| compound | symmetry | case | method | result | measured |
|---|---|---|---|---|---|
| cubic GaAl$_3$As$_4$ | #215 | - | HSE06 | theoretical minimum vertical gap between the valence and conduction bands 2.07 eV; mass density 4.08 g/cm³; E$_{hull}$ (compound itself excluded from the hull) 3 meV atom⁻¹ | Ga0.25Al0.75As (alloy, F-43m): smallest direct gap 2.42 eV (300 K, Schottky barrier photoresponse) |
| tetragonal MgCd$_4$Se$_5$ | #82 | - | an independent-particle absorption spectrum (r²SCAN, shifted to G0W0's gap) | theoretical maximum solar cell efficiency for a film 30 nm thick 4.68 %; theoretical energy of the absorption threshold above the fundamental gap 0.02 eV; birefringence at 589 nm 0.002; real part of the complex refractive index at 589 nm 2.54 | - |
| monoclinic Rb$_4$P$_2$Se$_9$ | #15 | - | Boltzmann equation in r²SCAN+rVV10 | proportion of κ$_L$ due to wave-like phonon tunnelling at room temperature (Boltzmann equation, r2SCAN) 44.76 %; lattice thermal conductivity anisotropy ratio κ$_{max}$/κ$_{min}$ at room temperature (BTE, r2SCAN) 1.40; lattice thermal conductivity along the least conductive direction at room temperature (BTE, r2SCAN) 0.29 W m-1 K-1; average phonon linewidth-to-frequency ratio at room temperature from the Boltzmann transport equation with r2SCAN 6.31 %; average κ$_L$ at room temperature (BTE, r2SCAN) 0.33 W m-1 K-1 | - |
| hexagonal Sc$_3$Hf$_2$Sb$_3$ | #193 | - | r²SCAN+rVV10 | net magnetization 0.00 μ_B/atom | - |
| triclinic MnFe$_4$Ga | #2 | (01-2) surface plane | r2SCAN | surface formation energy 2.15 J/m2 | - |
| tetragonal In$_4$Sb$_3$Se | #121 | (101) surface plane | r²SCAN+rVV10 | surface formation energy 0.39 J/m2 | - |
| orthorhombic Cd$_4$Te$_3$Se | #25 | - | r2SCAN | mass density 5.64 g/cm³; E$_{hull}$ (compound itself excluded from the hull) 8 meV atom⁻¹; cohesive energy (E$_{coh}$) 2.31 eV/atom | - |
| hexagonal ZrHSe | #187 | - | r²SCAN+rVV10 | ω$_p$,a 5.58 eV; plasma energy along the b direction 5.58 eV; Drude plasma frequency for E ∥ c 6.25 eV; largest principal value of the plasma frequency tensor 6.25 eV | - |
| orthorhombic Hf$_5$TaFe$_6$ | #65 | - | r2SCAN | mass density 12.80 g/cm³; E$_{hull}$ (compound itself excluded from the hull) 73 meV atom⁻¹; cohesive energy (E$_{coh}$) 5.77 eV/atom; electronic density of states at the Fermi level N(E$_F$) 0.34 per eV per atom | - |
| Ti6OF | P-31c | - | r2SCAN | net magnetization 0.00 μ_B/atom | - |
| rhombohedral MgZrO$_3$ (magnesium zirconium trioxide) | #148 | wavelength: 193 | HSE06 with independent particles, at long wavelengths | long-wavelength refractive index (HSE06-IPA) 1.90; zero-frequency IPA birefringence from the HSE06 band structure 0.091 | - |
| orthorhombic La$_3$Os | #62 | - | phonons alone in r²SCAN, at 300 K | electron λ$_{mfp}$ (300 K, r2SCAN) 0.7 nm | - |
| rhombohedral Li$_3$ScIn$_4$ | #166 | (11-23) surface plane | r2SCAN | E$_{vac}$ − E$_F$ 3.80 eV | - |
| orthorhombic La$_3$InTe$_6$ | #58 | - | r²SCAN+rVV10 | bulk modulus B 51 GPa | - |
| triclinic Ga$_3$AlO$_6$ | #2 | - | a fit to the RPA's screening (on r²SCAN's bands) | screening wave vector 1.45 Å⁻¹ | - |
| chalcopyrite silver gallium ditelluride | - | - | HSE06+D3 | theoretical minimum vertical gap between the valence and conduction bands 1.39 eV; mass density 6.15 g/cm³; E$_{hull}$ (compound itself excluded from the hull) -19 meV atom⁻¹ | band gap 1.32 eV (chalcopyrite, direct), density 6.05 g/cm³ (chalcopyrite, X-ray) |